At the PBEsol on HSE06 geometries level, a vacancy of Si next to interstitial F in diamond cubic Si in Fd-3m (charge -1, spin 1, about C3v symmetry, nucleus: Si with 4 Si at 2.35 to 2.36 Å, 3.89 Å from the atom with the most spin, mean of 3 alike) shows a net spin on the atom (in its Voronoi cell) of 0.027 electrons. According to HSE06, the point defect Cr_Si in 4H-SiC in P63mc, hexagonal (4H polytype, charge 0, spin 1, on the quasi-cubic site of Si, about C3v symmetry, nucleus: Si with 4 C at 1.88 to 1.89 Å, 5.07 Å from the atom with the most spin) has a net spin on the atom (in its Voronoi cell) of 0.000 electrons.